Calculated properties

Formula	Case	Functional	Remark	Result
polar orthorhombic (Pca21) ZrO2 with Y on 18.8% of the cation sites and compensating vacancies on 4.69% of the O sites	stress-free, one quasi-random Zr26Y6O61 cell	PBEsol	not checked against measurements; the polar phase is strongly distorted; a more distorted form of the stress-free polar phase is lower	theoretical Eg (counting any defect levels) 3.50 eV
silicon	In–Fe defect pair (In_Si–Feᵢ), charge +1, spin 2, about Cs symmetry, nucleus: Si with 3 Si at 2.34 to 2.38 Å, 1 Fe at 2.41 Å and 1 In at 2.65 Å, 2.41 Å from the atom with the most spin, mean of 2 alike	r2SCAN on HSE06 geometries	the isotropic part lacks core polarization	isotropic part of the ²⁹Si hyperfine tensor -5.07 MHz; b(²⁹Si) (A∥ = a + 2b) -3.38 MHz
atomic O adsorbed on amorphous SiO2 with 2.1 OSiMe3 and 2.1 OH per nm²	coverage 0.69 per nm², reacted: CH3O (with CH3 from the surface, on Si)	r2SCAN+rVV10	not checked against measurements; one small patch, and a learned potential made the glass; the surface is metastable, as it has a lower form; other products may be lower	reactive adsorption energy E_ads vs. gas-phase adsorbate (more negative = stronger binding) -5.37 eV
a free-standing (111) film of 5 cation layers cut from polar orthorhombic (Pca21) Hf0.5Zr0.5O2	polar axis c, Hf and Zr in alternate planes, 1×2 cell, with 1 × (O²⁻ added on the positive face and O²⁻ taken off on the negative face) per 91 Å² cell	r2SCAN+rVV10	not checked against measurements	effective co-ordination number of cation layer 1, counting inwards from the face with positive bound polarisation charge 5.5; effective co-ordination number of cation layer 2, counting inwards from the face with positive bound polarisation charge 6.5; effective co-ordination number of cation layer 3, counting inwards from the face with positive bound polarisation charge 6.8; effective co-ordination number of cation layer 4, counting inwards from the face with positive bound polarisation charge 6.7; effective co-ordination number of cation layer 5, counting inwards from the face with positive bound polarisation charge 5.6
hydroxylated monoclinic ZrO₂(-111) with 4.5 bridging OH nm⁻²	butanal adsorbed, 1.33 nm² cell	transition-state theory on r2SCAN+rVV10	not checked against measurements; includes a rearrangement of the surface	Arrhenius E_des for intact molecular desorption at 250 °C 1.11 eV; lg(A/s⁻¹) for desorption of the undissociated molecule, T = 250 °C 18.0; common logarithm of k_des in s⁻¹ for the molecularly adsorbed species leaving intact at 150 °C 4.7; common logarithm of k_des in s⁻¹ for the molecularly adsorbed species leaving intact at 250 °C 7.3; common logarithm of k_des in s⁻¹ for the molecularly adsorbed species leaving intact at 350 °C 9.0; common logarithm of k_des in s⁻¹ for the molecularly adsorbed species leaving intact at 450 °C 10.2
NiCp adsorbed on Al/Ni-terminated NiAl(110) precovered with 12.8 Al per nm²	0.94 nm² cell	rev-vdW-DF2	this method missed its lab check on clean surfaces	formation energy referenced to solid Ni and gas-phase CH₄ and H₂ 4.22 eV; change in adsorption energy relative to the clean surface (positive = weaker binding) -0.74 eV
(0001) surface of β-Si₃N₄ with 6.0 OH and 6.0 NH groups per square nanometre	reaction N-H* + MoOF4 → N-MoOF3* + HF, 1.50 nm² cell	optB88-vdW//r2SCAN+rVV10	not checked against measurements; the gaseous product is hardly bound there; the slab has a lower form	ΔEr for forming the adsorbed products from the non-interacting reactants 0.97 eV
amorphous InGaZnO4	O atom (bonded to 1 In, 1 Ga and 2 Zn; 3.81 Å from the defect) at interstitial H (charge -1; as a hydroxyl; nearest metals Zn at 2.5 Å, Ga at 2.6 Å, Ga at 2.6 Å, Zn at 2.7 Å and In at 3.0 Å)	r²SCAN	not checked against measurements; a learned potential made the glass; it may ionize in a larger cell; metals trap two of the electrons, and in HSE06 such forms are almost never as stable as charge +1; includes a lasting rearrangement of the glass; without the cell's charged background, about 0.2 eV higher per unit of positive charge; with the core hole its sign may differ	O 1s BE shift (initial state only) vs. mean O BE of the defect-free film 0.08 eV; change in the atom's initial-state O 1s binding energy on introducing the defect 0.17 eV